r²SCAN gives the (010) surface plane of CaBa₂F₆ (Immm, no. 71) (8.9 Å film) a computed minimum direct band gap of 3.619 eV.